r2SCAN+rVV10 predicts that atomic H adsorbed on TiN(111), with a full layer of O in the places of the next N, and H on one O in three (adsorbate density 1.08 nm^-2) (remark: an idealized termination; at best metastable, as a reacted form is lower in r2SCAN+rVV10) has an adsorbate charge state from Bader charge analysis (net charge, electron gain negative) of 0.59 e, a ΔΦ_ads of -0.52 eV and a modulus of the adsorbate's Hirshfeld-projected spin magnetic moment of 0.00 μ_B.
r²SCAN predicts that wurtzite ZnO with 25% Ca on the cation sublattice ((0001) thin film under 0% biaxial strain, one quasirandom Zn₃₆Ca₁₂O₄₈ supercell) (remark: the same calculation in r2SCAN+rVV10 missed its lab check) has a high-frequency dielectric constant perpendicular to the c axis of 3.90 and an ε_∞ parallel to c of 3.92.
ωB97M-V/C-PCM//B3LYP-D4 gives the aqueous GeCl₃-OGeH₃ + HF₂⁻ reaction (Ge–O cleavage, GeO₂ cluster model) (3 additional explicit water molecules, 1 M etchant, associative mechanism) (remark: this method missed its lab check; the change with temperature is unreliable; rough, as its top isn't a saddle) a lg(k/s⁻¹) per bond from Eyring theory at 80 °C and c(etchant) = 1 mol/L of 4.0.
GGA-PBEsol gives randomly distributed C interstitials in RhAl [Pm3̄m] (concentration of 2.8 per 100 host sites) (remark: a cell changed shape, which a film might not allow) an atomic RMSD from ideal lattice sites of 0.11 Å, a largest principal strain against the perfect crystal at equal volume (in any cell, uncertain by up to 2 points) of 3.5 %, a mean number of aluminum neighbours around an interstitial of 2 and a mean number of rhodium neighbours around an interstitial of 3.9.
RPBE-D3//r2SCAN+rVV10 gives NH₂/Ge(100)-(2×1) with OH and H on opposite ends of each dimer and every OH on the same side of the row (intact molecule, surface coverage 0.78 nm^-2) (remark: not checked against measurements; at best metastable, as a reacted form is lower in r2SCAN+rVV10; a bond of the surface opens) an adsorption energy, negative when adsorption is favourable of -1.61 eV.
r2SCAN-D4//ωB97X-D3(BJ) predicts that the gas-phase dissociative electron attachment e⁻ + SnH(OMe)3 → SnH(OMe)2⁻ + OCH3 (remark: not checked against measurements) has a 0 K thermochemical threshold energy of 0.51 eV.
r2SCAN+rVV10 gives a perovskite SrHfO₃ supercell of 8 formula units with 1 O replaced by N and another 1 by F (most stable configuration found, fully relaxed, P1 symmetry, pseudocubic a ≤ b ≤ c) (remark: not checked against measurements) a unit-cell edge length a of 4.066 Å, a b of 4.071 Å, a c-axis length of 4.112 Å, a volume per formula unit of 68.06 Å³, an average cation–anion–cation bond angle between linked octahedra of 157.3 ° and a maximum deviation from 90° of the angles between lattice vectors of 0.2 °.
ωB97X-D3(BJ) gives gaseous AuBr2 (name: gold dibromide) a distance from the gold centre to a ligand bromine atom of 2.325 Å and an angle Br-Au-Br of 180 °.
HSE06-D3(BJ)//r2SCAN+rVV10 predicts that the reaction O-H* + Hf(NMe2)4 → O-Hf(NMe2)3* + HNMe2 (Hf(NMe2)4 = tetrakis(dimethylamido)hafnium) at a full inhibitor layer of ethanethiol (bound by EtSH + OH* → C2H5S* + H2O; 3.3 per nm²), less one molecule per cell, on OH-terminated amorphous HfO₂ (6.7 OH nm⁻²) (cell footprint 1.19 nm²) (remark: not checked against measurements; one patch of a glass that a learned potential made) has an E(adsorbed products) − E(separated reactants) of -1.91 eV.
DD-RSH-CAM predicts that Fe on Si's site in 4H-SiC [P63mc] (on the 2b site with 4 C neighbours at a mean 1.89 Å) (remark: a charge may not be stable; this method missed its lab check) has a q_min (lowest stable charge state) of -2 e.
r²SCAN gives a Ga atom (bonded to 4 O; 3.95 Å from the defect) at interstitial H (charge -1; as H on metal; nearest metals Zn at 1.8 Å, In at 1.9 Å, Zn at 2.5 Å, Ga at 2.8 Å and In at 3.1 Å) in low-density amorphous structure of InGaZnO₄ at 5.53 grams per cubic centimetre (remark: not checked against measurements; a learned potential made the glass; usually not the lowest form at this charge; without the cell's charged background, about 0.2 eV higher per unit of positive charge; with the core hole its sign may differ) an initial-state gallium 1s core-electron binding energy minus its mean value in the film without defects of -0.08 eV and an initial-state Ga 1s core-level binding energy shift relative to the same atom in the defect-free structure of -0.39 eV.
ωB97M-V//ωB97X-D3(BJ) gives gaseous CBr3I (name: tribromoiodomethane) an IE_v of 9.60 eV.